Computed values

Crystal; Space group; Method; Remark; Result
Rb2HgZn2GeTe6; P21; r²SCAN+rVV10; -; average volume per atom 34.3 Å3/atom
MgHf2N3; Pnma; r²SCAN, for the best-conducting or the mean polarisation; -; first plasmon energy Ep (best-conducting or mean polarisation) 2.38 eV
Mo2O5Cl2; Cmc21; DFT-r2SCAN; -; formation energy -1.81 eV per atom
L12 LuAl3; -; r²SCAN, for the best-conducting or the mean polarisation; above a zero of ε1 at 1.13 eV that is too damped to count; first plasmon energy Ep (best-conducting or mean polarisation) 15.76 eV